Task: estimate the r2SCAN+SOC result for C5H12CdCl3N (Cc).
Answer: valence-band spin splitting Δv 1 meV and energy separation of the spin-split conduction bands 0.00 meV

Q: What does r2SCAN+SOC give for K2Bi(CO3)(PO4) (P21/m)?
A: The valence-band spin splitting Δv is 0.00 meV, the spin-splitting parameter α of the valence band is 0.00 eV Å, the energy separation of the spin-split conduction bands is 0.00 meV and the coefficient α of the linear-in-k spin splitting in the conduction band is 0.00 eV Å.